First-principles data

At the r²SCAN-L level, CoPdNi₃ in #44 shows an electronic density of states near the Fermi level (within about 0.2 eV) of 1.247 states/eV per atom, a near-E_F spin polarization of -76.31 % and a largest local magnetic moment (spin contribution) of 1.855 Bohr magnetons. According to r²SCAN, La₂Rh₄FeSb₃ in #115 (same cell size and shape as La₂Rh₄FeAs₃) has an electronic density of states near the Fermi level (within about 0.2 eV) of 0.530 states/eV per atom, a near-E_F spin polarization of -22.00 %, a G_VRH of 61.56 GPa, a polycrystalline Young's modulus (Hill) of 169.3 GPa, a stiffness matrix element C11 of 291.9 GPa and a stiffness matrix element C12 of 162.9 GPa. According to HSE, PdNiGe in P4/nmm has an electronic density of states near the Fermi level (within about 0.2 eV) of 0.132 states/eV per atom. According to LAK, TiPtSi2 in Pmmm (-2% uniaxial strain along [010]) has an electronic density of states near the Fermi level (within about 0.2 eV) of 0.525 states/eV per atom, an average Fermi velocity of 5.136 10⁵ m/s, an E_strain of 0.754 meV/atom and a longitudinal stress in uniaxial tension (+) or compression (−) of -0.953 GPa. At the r²SCAN+SOC level, EuNiGa6 in P4/mmm shows an electronic density of states near the Fermi level (within about 0.2 eV) of 0.390 states/eV per atom, a largest local magnetic moment (spin contribution) of 6.444 Bohr magnetons and a maximum absolute m_orb over all atomic sites of 0.274 Bohr magnetons. According to r²SCAN, TaSi3CGe3 in P3m1 has an electronic density of states near the Fermi level (within about 0.2 eV) of 0.264 states/eV per atom. At the DFT-LDA level, silver iron sulfide (AgFeS₂) in #194 shows an electronic density of states near the Fermi level (within about 0.2 eV) of 0.941 states/eV per atom, a near-E_F spin polarization of -89.14 % and a largest local magnetic moment (spin contribution) of 0.887 Bohr magnetons. At the r²SCAN+SOC level, TaAg3 in I4/mmm (on the lattice of TaPd3) shows an electronic density of states near the Fermi level (within about 0.2 eV) of 0.646 states/eV per atom and an average Fermi velocity of 3.500 10⁵ m/s. At the WC level, ZrTiCu in #129 shows an electronic density of states near the Fermi level (within about 0.2 eV) of 0.691 states/eV per atom. According to GGA-PBEsol, a free-standing 2D crystal of americium oxybromide (AmOBr) (biaxial in-plane strain ε = +1.5%) (remark: doubtful) has an electronic density of states near the Fermi level (within about 0.2 eV) of 1.667 states/eV per atom and a near-E_F spin polarization of 100 %. According to TM, PdAuAg2 in P-3m1 has an electronic density of states near the Fermi level (within about 0.2 eV) of 0.313 states/eV per atom and an average Fermi velocity of 7.377 10⁵ m/s. According to GGA-PBEsol, Ti₂NbRuN₄ in #187 has an electronic density of states near the Fermi level (within about 0.2 eV) of 0.452 states/eV per atom. At the r²SCAN level, MoSiC2 in P-4m2 (at 7.5 GPa) shows an electronic density of states near the Fermi level (within about 0.2 eV) of 0.684 states/eV per atom and an average Fermi velocity of 3.835 10⁵ m/s. According to GGA-PBEsol, indium bismuthide (InBi) in #187 (-2% strain applied along the [0001] axis) (remark: doubtful: the k-mesh, or the interpolation on it, may be too coarse) has an electronic density of states near the Fermi level (within about 0.2 eV) of 0.546 states/eV per atom. According to SOGGA, Sc₂Ni₂Zn in #71 (4 GPa) has an electronic density of states near the Fermi level (within about 0.2 eV) of 0.612 states/eV per atom. At the rMS-RPBEl level, In4PSb3 in R3m (-2.25% uniaxial strain along [0001]) shows an electronic density of states near the Fermi level (within about 0.2 eV) of 0.048 states/eV per atom. At the DFT-LDA level, LuScSi in #139 (-1% (001) biaxial strain) shows an electronic density of states near the Fermi level (within about 0.2 eV) of 1.274 states/eV per atom. At the GGA-PBEsol level, Nb4C3P in R-3m shows an electronic density of states near the Fermi level (within about 0.2 eV) of 0.431 states/eV per atom, a G_VRH of 138.2 GPa, a polycrystalline Young's modulus (Hill) of 353.7 GPa, a stiffness matrix element C11 of 475.4 GPa, a stiffness matrix element C12 of 140.5 GPa and a stiffness matrix element C13 of 189.3 GPa. According to MGGAC, HgInAs in C2/m has an electronic density of states near the Fermi level (within about 0.2 eV) of 0.319 states/eV per atom. At the DFT-LDA level, YPdP in #187 shows an electronic density of states near the Fermi level (within about 0.2 eV) of 0.410 states/eV per atom and an average Fermi velocity of 4.644 10⁵ m/s. According to rVV10, Au₄Ag₂Cd₃ in #12 (remark: doubtful) has an electronic density of states near the Fermi level (within about 0.2 eV) of 0.276 states/eV per atom. According to TM, Ti₃SSe₃Te₂ in #156 (same cell size and shape as Hf₃SSe₃Te₂) (remark: doubtful: the average over energy may be far from the value at the Fermi level itself, and can even change the other way) has an electronic density of states near the Fermi level (within about 0.2 eV) of 0.462 states/eV per atom. According to PBEsol+U, EuCu₂Ga₂ in #129 has an electronic density of states near the Fermi level (within about 0.2 eV) of 0.549 states/eV per atom, a near-E_F spin polarization of 1.17 % and a largest local magnetic moment (spin contribution) of 6.703 Bohr magnetons. At the GGA-PBEsol level, NbNi₈ in #139 (biaxially strained by +1.5% in the (100) plane, cell otherwise fixed) shows an electronic density of states near the Fermi level (within about 0.2 eV) of 1.325 states/eV per atom, a near-E_F spin polarization of -22.47 %, a largest local magnetic moment (spin contribution) of 0.148 Bohr magnetons, an E_strain of 7.467 meV/atom and an avg. in-plane stress (+ = tension) of 7.397 GPa. According to r²SCAN, IrCo in #221 (same cell size and shape as IrAl) has an electronic density of states near the Fermi level (within about 0.2 eV) of 0.616 states/eV per atom, an average Fermi velocity of 5.613 10⁵ m/s, a near-E_F spin polarization of -62.23 %, a G_VRH of 93.15 GPa, a polycrystalline Young's modulus (Hill) of 246.4 GPa and a stiffness matrix element C11 of 286.4 GPa. At the HSE level, WAu₄ in #139 (remark: doubtful) shows an electronic density of states near the Fermi level (within about 0.2 eV) of 0.395 states/eV per atom. According to rev-vdW-DF2, 6R-tantalum diselenide in #160 (+1% [112̄0] uniaxial strain, lateral dimensions fixed) has an electronic density of states near the Fermi level (within about 0.2 eV) of 0.633 states/eV per atom. At the WC level, Co2Ag3Al2 in C2/m (-1.6% biaxial strain in the (001) plane) shows an electronic density of states near the Fermi level (within about 0.2 eV) of 0.699 states/eV per atom. According to r²SCAN, ZrNi2Ge in P63/mmc (+0.8% biaxial strain in the (0001) plane) has an electronic density of states near the Fermi level (within about 0.2 eV) of 0.678 states/eV per atom, an E_strain of 1.913 meV/atom and an avg. in-plane stress (+ = tension) of 2.848 GPa. According to TM, CuHfF₆ in #166 (same cell size and shape as MnHfF₆) has an electronic density of states near the Fermi level (within about 0.2 eV) of 0.934 states/eV per atom. At the LDA (VWN) level, MgCdNi₄Ga₂ in #65 shows an electronic density of states near the Fermi level (within about 0.2 eV) of 0.575 states/eV per atom. At the r²SCAN level, strontium superoxide (SrO₄) in #15 (+1.2% [100]/[010] shear strain) shows an electronic density of states near the Fermi level (within about 0.2 eV) of 1.023 states/eV per atom, an E_strain of 0.110 meV/atom and a shearing stress (τ) of 0.268 GPa.